Calculated properties

When SnIn2GeSe4 (P2/m, #10) is calculated with GGA-PBEsol, the DOS within ~0.2 eV of EF is 0.438 states/eV per atom, the Hill shear modulus is 20.45 GPa, the VRH Young's modulus is 55.05 GPa, the Poisson's ratio from the Hill-averaged bulk and shear moduli is 0.346, the longitudinal wave speed cL in a polycrystal is 3.709 km/s and the transverse wave speed cT in a polycrystalline solid is 1.800 km/s. When ordered ZnSe0.125Te0.875 (P-42m, #111) is calculated with GGA-PBEsol, the average volume per atom is 27 Å³ per atom.